Computed values

Q: What does r2SCAN meta-GGA give for strontium gold fluoride (SrAu2F8) (I-4, No. 82)?
A: The ΔE(VB1–VB2) is 0.00 eV.

Q: What does r2SCAN meta-GGA give for Na2Ga2GeS6 (Fdd2)?
A: The ΔE(VB1–VB2) is 0.02 eV.